compound & symmetry & system & functional & remark & highest Γ-point phonon frequency [cm^-1] & lab value \\
\hline
tetragonal scheelite BiVO4 & I41/a & -2% biaxial strain in the (001) plane & r²SCAN & without LO-TO splitting & 840 & unstrained BiVO4 (C2/c): highest zone-centre phonon = 820 cm⁻¹ (powder, symmetric V-O stretching, Raman-active modes only, Raman spectroscopy) \\
half-Heusler ZrRhBi & - & - & PET-OMat-S+D3(BJ) (machine-learned potential) & without LO-TO splitting & 197 & - \\
Ba$_{2}$AuAs & #225 & - & optB88-vdW & without LO-TO splitting & 105 & - \\
ordered Ta$_{0.5}$Nb$_{0.5}$ & #65 & - & PET-OMAD-S (machine-learned potential) & without LO-TO splitting & 172 & - \\